- BiB2Se6 in P-1, #2: r2SCAN+rVV10 calculated least direct gap 0.96 eV
- BiSb2Se5 in C2/m, #12: r2SCAN+rVV10 calculated least direct gap 0.63 eV
- GeSi2Se6 in P21/c: r2SCAN+rVV10 calculated least direct gap 2.07 eV
- MnGeSb2 in I-42d, #122: HSE calculated least direct gap 1.51 eV, calculated band gap with spin-orbit coupling 0.92 eV
- WSnSr2O6 in P21, #4: r²SCAN calculated least direct gap 2.97 eV
- IrScS3 in P-1, #2: r²SCAN calculated least direct gap 0.98 eV
- CuTl2LiSiTe4 in P1, #1: r2SCAN+rVV10 calculated least direct gap 0.89 eV
- BaVO(H2PO4)(PO4)·H2O in P21/c, #14: r2SCAN+U calculated least direct gap 2.24 eV
- GaAlTeSe2 in Cc: HSE calculated least direct gap 1.84 eV
- ReBO4 in I41/amd: HSE calculated least direct gap 1.34 eV, density 8.27 g/cm³, energy above competing phases 275 meV/atom
- YGeRuO6 in P312: HSE calculated least direct gap 2.71 eV
- AlLi2BO4 in I-4, #82: HSE calculated least direct gap 8.21 eV
- CrNaTe2 in P-3m1, #164: HSE calculated least direct gap 1.46 eV
- Zn2GaSbN4 in Pmn21: r2SCAN+rVV10 calculated least direct gap 0.88 eV
- Br3F5 in Cm, #8: HSE calculated least direct gap 3.12 eV
- CaBe(CO3)2 in C2: HSEsol calculated least direct gap 7.38 eV, density 2.13 g/cm³, energy above competing phases 21 meV/atom
- SnInLiP2S in Pca21, #29: HSE calculated least direct gap 2.20 eV
- IrSc2O5 in Cm, #8: HSE calculated least direct gap 1.73 eV, density 6.53 g/cm³
- MoGaCuO5 in Pca21, #29: r²SCAN calculated least direct gap 1.50 eV
- zinc-blende CdTe in F-43m, #216: HSE calculated least direct gap 1.57 eV, calculated band gap with spin-orbit coupling 1.27 eV; vs lab value: band gap 1.44 eV (cubic, direct), band gap 1.47 eV (zinc blende, 298 K)
- MoNaO2 in C2/m, #12: HSE calculated least direct gap 1.85 eV, density 5.76 g/cm³, energy above competing phases 73 meV/atom
- ThZrSe2S2 in P2/m: HSE calculated least direct gap 2.05 eV, calculated band gap with spin-orbit coupling 2.00 eV
- AlF3 in R3m, #160: HSE calculated least direct gap 8.52 eV; vs lab value: AlF3 (R-3c): band gap 11.0 eV (approximate value)
- ZnCu4S3 in C2, #5: HSE calculated least direct gap 1.69 eV